Calculated properties

Formula  Symmetry  Case  Method  Remark  Result
gas-phase ligand exchange between MoF5 and AlH(CH3)2 to form MoHF4 and Al(CH3)2F  -  -  collision theory for hard spheres 5 Å across  not checked against measurements; no saddle was found, and the real rate may be far lower; one step's saddle wasn't found in DFT; the pair may be trapped as a complex  upper limit to log₁₀ k at 100 °C (high-pressure limit, k in cm³ molecule⁻¹ s⁻¹) -9.5; upper limit to log₁₀ k at 200 °C (high-pressure limit, k in cm³ molecule⁻¹ s⁻¹) -9.4; upper limit to log₁₀ k at 300 °C (high-pressure limit, k in cm³ molecule⁻¹ s⁻¹) -9.4; upper limit to log₁₀ k at 400 °C (high-pressure limit, k in cm³ molecule⁻¹ s⁻¹) -9.4
an O vacancy with added H near the interface of amorphous Al2O3 on amorphous InGaZn4O7  -  0.4 Å into the amorphous Al2O3 from interface 2  r²SCAN  one site in one model; the passivant doesn't stay bonded at the defect; this method missed its lab check  harmonic-approximation O-H stretch wavenumber ν̃ at q = +3 3115 1/cm; anharmonically corrected O-H stretching frequency, q = +3 2749 1/cm; harmonic O–D stretching frequency, charge state +3 2268 1/cm; anharmonic stretch wavenumber of the O-D bond, charge +3 2078 1/cm
diantimony tritelluride  -  antimony recoil atom, tetradymite, CN = 6 (Te), 140-atom cell, T = 0 K, r2SCAN+rVV10 cell parameters, knock-on direction ≈3° off [0001] and 53° off the line to a bonded neighbour, straight path missing the Te atom 4.8 Å ahead by 2.2 Å, E_PKA = 4.38 eV, single trajectory  HSE06 on r2SCAN geometries  not checked against measurements  stored defect energy after relaxation 0.96 eV
Al7BN8  Cm  Mn on B's site, an ordered alloy  r²SCAN  -  number of unpaired electrons (q = +2) 2; number of unpaired electrons (q = +1) 3; number of unpaired electrons (q = 0) 4; number of unpaired electrons (q = -1) 5; m_loc(Mn), q = +2, PAW-sphere projection 1.99 μ_B; m_loc(Mn), q = +1, PAW-sphere projection 2.83 μ_B